Computed values

With HSE06, we obtain for Ir7 La16 Mn1 O48 (P$\bar{1}$) a calculated band-gap energy of 0.00 eV. With r2SCAN, we obtain for Ir1 K3 La1 O6 (R$\bar{3}$c) a maximum atomic magnetic moment μ$_{max}$ of 1.11 Bohr magnetons, a μ_0M_s of 0.00 T and an energy of the lowest non-ferromagnetic order relative to the ferromagnetic state of -13.1 meV per magnetic atom. Calculations on Cu3 Hf1 Li1 Te4 (P$\bar{4}$3m) with DD-r2SCANH with spin-orbit coupling yield a calculated band-gap energy of 2.37 eV. Calculations on NaFeAs2O7 (P21/c) with r2SCAN+U yield an E$_{f}$ of -1.65 eV atom⁻¹. Calculations on Al3 O6 V1 (P2$_{1}$/m) with r2SCAN+U yield a shear modulus of elasticity of 91 GPa and a Young's modulus E of 235 GPa. With r2SCANh, we obtain for Y4Bi4AuRhSn6O28 (P2) a net magnetic moment μ of 0.00 μB/atom. Calculations on Cu5 Pt27 (Cmmm) with r2SCAN yield a shear modulus of elasticity of 78 GPa and a Young's modulus E of 214 GPa. With r2SCAN, we obtain for Ca1 Mg7 Ni2 O10 (C2/m) an effective hole mass m$_{h}$* along the direction of largest mass of 39.45 m_0, a separation ΔE between the top valence band and the next lower band at the hole band edge of 0.04 eV, a minimum splitting between the top two valence bands near the VBM of 0.00 eV and an absolute VBM offset between spin channels of 0.00 eV. With r2SCAN, we obtain for B1 Ru3 (P$\bar{3}$1m) an E$_{f}$ of 0.14 eV atom⁻¹. Calculations on Bi1 N1 Zr2 (P6$_{3}$/mmc) with r2SCAN yield a V/N of 18.2 A^3/atom. Calculations on a (011)-oriented B2 Ni1 Os1 W2 surface (Pmn2$_{1}$) (spin-restricted) with r2SCAN yield a surface energy per unit area of 3.17 J m-2. Calculations on a (10$\bar{1}$2)-oriented Ga3 Ta1 surface (P6/mmm) with r2SCAN yield a WF of 4.11 eV.